First-principles data

crystal, symmetry, functional, result
Fe4Sb3S5, "P1, triclinic", DFT-PBE, G-modulus 82 GPa; elastic modulus (E) 201 GPa
Cs2HfF6 (caesium hexafluorohafnate), "Fm-3m, cubic", DD-r2SCANH with spin-orbit coupling, calculated band gap 13.11 eV
ZnCo3O4, "Pmn21, orthorhombic", DFT-r2SCAN, crystallographic density D_x 5.45 g/cc; cohesive energy (E_coh) 4.60 eV per atom
SrWO4 (strontium tungsten oxide), "I41/amd, tetragonal", DFT-r2SCAN, net magnetic moment μ 0.00 μB/atom